Calculations on tetragonal As2CaFeNi [No. 119] with WC (remark: not the ground state; doubtful: it includes the strain energy of another functional's geometry) yield a formation energy of -0.58 eV/atom.

With DFT (PBEsol), we obtain for trigonal BaMnO6Pt [No. 149] (remark: doubtful: the moment doesn't fit the electron count, so bands are partly filled on this k-mesh) a theoretical gap between filled and empty levels of 0.000 eV.

Calculations on the point defect Br_O in orthorhombic FHHgO [No. 19] (site fraction 1/8) with rVV10 yield a substitution energy of 1.31 eV.

With HSE06 hybrid DFT, we obtain for a (010)-oriented surface of orthorhombic B2GdRu2 [No. 70] (8.9 Å thin film) a work function of 4.03 eV.

Calculations on orthorhombic Ba3Cu2O5 [No. 71] with BEEF-vdW (remark: doubtful: it includes the strain energy of another functional's geometry) yield a formation energy of -1.91 eV/atom.

Calculations on a vanadium-on-Mo substitution in majindeite (Mg2Mo3O8) (site fraction 1/6) with SOGGA11 yield a net spin moment of the cell of 0.998 μB and a largest spin moment on one atom of 0.543 μB.

With r2SCAN meta-GGA, we obtain for a (11-20)-oriented surface of trigonal MoNbTi [No. 156] (8.9 Å thin film) a work function of 4.47 eV.

Calculations on Ca substituting for La in La2ZnGe [Fm-3m] (1 in 16) with DFT (PBEsol) yield a density of states within about 0.4 eV of the Fermi level of 0.715 states/eV per atom.

With DFT-LDA, we obtain for a (10-10)-oriented surface of trigonal Cr4Mo3V2 [No. 164] (7.3 Å thin film) a work function of 4.38 eV.

With DFT (PBEsol), we obtain for the (11-20) surface of HfTiN2 [P63/mmc] (6.1 Å film) a work function of 3.46 eV.

With r2SCAN meta-GGA, we obtain for the point defect Si_As in monoclinic AsHSr [No. 11] (site fraction 1/16) a substitution energy of 2.43 eV.

Calculations on cubic Al4Co8Nb3Ta [No. 221] with DFT (PBEsol) yield a formation energy of -0.45 eV/atom.